Calculated properties

Formula & Space group & Theory & Remark & Total energy with respect to the face-centered cubic phase [meV per atom] \\
\hline
krypton (Kr) & #229 & LDA & - & 8.95 \\
Pt & R-3m & HSE & doubtful: differences from other cells or methods may come from unequal k-meshes, smearings or other settings & 23.42 \\
bcc argon & - & r2SCAN+D3(BJ) & - & 4.92 \\
xenon (Xe) & #194 & r2SCAN+D4 & - & 0.00 \\